Simulation summary

formula, symmetry, functional, result
Mg4AuGa3, P4/mmm, r2SCAN, unscreened plasma energy of free electrons 8.81 eV; lowest plasmon 13.20 eV; plasmonic quality −ε1/ε2 at 633 nm 4.7; sunlight absorbed by an opaque piece 12 %; daylight through a 10 nm film 35 %; width of hyperbolic range 0.00 eV
ScPtZn4, Pmma, r2SCAN, unscreened plasma energy of free electrons 4.76 eV; least unscreened plasma energy over polarisations 4.19 eV; lowest plasmon 12.42 eV; plasmonic quality −ε1/ε2 at 633 nm 0.22; sunlight absorbed by an opaque piece 37 %; daylight through a 10 nm film 25 %
BaCrOsO6, P312, HSE06, calculated least direct gap 1.31 eV
Mg17Zn11Si, Cm, r2SCAN, states at the Fermi level per eV per atom of its element (Zn 3d) 0.007; states at the Fermi level per eV per atom of its element (Si 3p) 0.35
Zr5Nb, Cmmm, r2SCAN, elastic constant (C11) 134 GPa; elastic constant (C12) 71.4 GPa; elastic constant (C13) 89.0 GPa; elastic constant (C22) 125 GPa; elastic constant (C23) 67.0 GPa; elastic constant (C33) 134 GPa
Ti2Ta2Nb3, C2/m, r2SCAN, quadrupole coupling size (Ta) 841 MHz; highest NQR line (Ta) 176 MHz
Ca3Pd8Bi, R3m, r2SCAN, absorption of a small sphere in water (400 to 700 nm) 18 μm²/μm³; absorption of a small sphere in water (700 to 1350 nm) 5.3 μm²/μm³
SrCaSb2As2, Pm, r2SCAN+rVV10, wavelength (dip in reflectance) 400 nm; reflectance (dip in reflectance) 39 %
Y8GeP3S4, R-3m, r2SCAN, states at the Fermi level per eV per atom of its element (Y 4d) 0.46; states at the Fermi level per eV per atom of its element (Ge 4s) 0.002; states at the Fermi level per eV per atom of its element (Ge 4p) 0.13; states at the Fermi level per eV per atom of its element (P 3p) 0.073; states at the Fermi level per eV per atom of its element (S 3p) 0.064
Ti6CN3, P21/m, r2SCAN, nearest neighbours (Ti–N) 2.02 Å; nearest neighbours (Ti–C) 2.16 Å
CrHf3Se8, R-3m, r2SCAN+rVV10, quadrupole coupling size (Hf) 437 MHz; highest NQR line (Hf) 88.1 MHz
CdSb2Se4, C2/m, r2SCAN+rVV10, mean Bader basin volume (Cd) 17.7 Å³; mean Bader basin volume (Sb) 23.7 Å³; mean Bader basin volume (Se) 33.0 Å³